Computed values

Compound; Symmetry; Functional; Result
Li3CuI4; I-42m; r2SCAN+rVV10 shifted to the HSE06 gap; "n_⊥c (λ = 589 nm) 1.94; n_c(589 nm) 1.93"
perovskite GdCoO3; -; r2SCAN+U shifted to the HSE06 gap; "index of refraction for a-polarized light (589 nm) 2.51; refractive index along the b axis at 589 nm 2.49; n_c(589 nm) 2.48"